First-principles data

[HSE06+D3(BJ)] C18H14O2Se2 (P-1), at p = 2 GPa: computed minimum direct band gap = 1.357 eV
[DFT (r2SCAN)] La2NiCuSi4 (Amm2), -2.4% (001) biaxial strain: a-axis lattice constant = 4.003 Å, b lattice parameter = 4.148 Å, unit cell dimension c = 17.16 Å, mass density = 5.973 g/cm^3, average nearest-neighbor distance = 2.544 Å, shortest Cu–X distance (X in the first shell) = 2.404 Å